DFT results

Calculations on one impact of a neutral 75 eV Ar atom on bare (100) face of Si with tilted dimers in p(2×2) periodicity (incident along the normal, on a line that passes 1.79 Å from Si at the top and 0.84 Å from Si 1.4 Å below the top, slab at 0 K, at the moment of the greatest force on the projectile) with RPBE on r2SCAN geometries (remark: not checked against measurements; one trajectory, not a mean) yield a potential energy V (zero for the slab at rest with the projectile far away) of 21.83 eV.